compound & space group & theory & net magnetic moment μ [μB/atom] \\
\hline
BiSb3Se6 & Pmc21 & r²SCAN+rVV10 & 0.00 \\
cubic Li₃RhAl₄ intermetallic & Im-3m, No. 229 & DFT (r2SCAN) & 0.00 \\
tetragonal vanadium dihydride & I4/mmm, No. 139 & DFT (r2SCAN) & 0.00 \\
cubic SiP₄Se₈ & F-43m, No. 216 & r²SCAN+rVV10 & 0.00 \\
InSiS3 & P-31m & r²SCAN+rVV10 & 0.00 \\
orthorhombic MnFeGa intermetallic & Pnma, No. 62 & DFT (r2SCAN) & 1.91 \\
tetragonal MgZr₂Ag intermetallic & P4/mmm, No. 123 & DFT (r2SCAN) & 0.00 \\
triclinic strontium tungsten oxide (Sr₂WO₅) & P1, No. 1 & hybrid DFT (HSE06) & 0.00 \\